DFT-r2SCAN predicts that α-SrGe(PO4)2 (T = 600 K) has a percentage ratio of third-order to harmonic forces under classical thermal sampling of 18, a percent 4-phonon contribution to τ⁻¹ of heat-carrying phonons of 18 and a percentage of lattice thermal conductivity from wave-like tunnelling of 29.